DFT results

| formula | space group | case | theory | E_vac − EF [eV] |
|---|---|---|---|---|
| (110) L10 GaTi surface | - | - | r2SCAN | 4.1 |
| (112) Al2Au7Mg surface | I4/mmm | - | r2SCAN | 4.8 |
| (01-15) Ir3Fe2 surface | R-3m | - | r2SCAN | 5.2 |
| ZrTaC2 | R-3m | (10-14) surface | r2SCAN | 3.4 |
| (041) Zn2PdGd surface | Cmcm | - | r2SCAN | 3.5 |
| FeCo | Fd-3m | (110) surface | r2SCAN | 4.8 |
| (100) CsN2 surface | Immm | - | r2SCAN | 1.1 |
| (101) Al2CoFe2B2 surface | Cmmm | - | r2SCAN | 4.9 |
| (111) Bi2Ag2La surface | Cmcm | - | r2SCAN+rVV10 | 3.9 |
| FeCuZn | P4/nmm | (102) surface | r2SCAN | 4.3 |
| Ir3Ge | I4/mcm | (103) surface | r2SCAN | 5.0 |
| (100) IrMnO4 surface | I4_1md | - | r2SCAN | 6.4 |
| (31-1) Zn2Zr4O surface | C2/m | - | r2SCAN | 3.8 |
| CaLa2Bi2 | P4/mbm | (310) surface | r2SCAN | 3.3 |
| ThNi5P2 | Immm | (110) surface, no spin | PBEsol | 3.5 |
| (112) CuMnZr4 surface | I422 | - | r2SCAN | 3.8 |